Crystal & System & Method & Remark & ⁶⁷Zn quadrupolar coupling constant C_Q [MHz] \\
\hline
underdense amorphous InGaZnO$_4$ of density 4.75 g/cm³ & Zn atom (bonded to 4 O; 3.31 Å from the defect) at interstitial H (charge -1; as H on metal; nearest metals Ga at 1.6 Å, In at 2.3 Å, Zn at 2.7 Å, Ga at 3.0 Å and Ga at 3.0 Å) & LAK on r2SCAN geometries & such values missed their lab check; a learned potential made the glass; usually not the lowest form at this charge; includes a lasting rearrangement of the glass; the sign means little, as η is near 1 & -13.2 \\